First-principles data

With DD-PBE0 on HSE06 geometries, we obtain for interstitial Al in wurtzite AlN (P63mc) (charge +2, spin 1/2, about C3v symmetry, nucleus: Al with 4 N at 1.83 to 2.21 Å and 1 Al at 2.41 Å, 2.41 Å from the atom with the most spin, mean of 3 alike) (remark: this charge is never the stable one; the isotropic part lacks core polarization) a ²⁷Al Fermi contact coupling A<sub>iso</sub> of -17.3 MHz and a b(²⁷Al) = (A<sub>∥</sub> − A<sub>iso</sub>)/2 of 4.57 MHz.
With DD-PBE0 on HSE06 geometries, we obtain for a defect pair of a magnesium-for-aluminum substitution and an aluminum monovacancy in sapphire (alumina) (charge -1, spin 1/2, about C1 symmetry, nucleus: Al with 6 O at 1.82 to 1.99 Å, 1.92 Å from the atom with the most spin) (remark: the ground state is unsure; the isotropic part lacks core polarization) a ²⁷Al Fermi contact coupling A<sub>iso</sub> of -24.3 MHz and a b(²⁷Al) = (A<sub>∥</sub> − A<sub>iso</sub>)/2 of 1.24 MHz.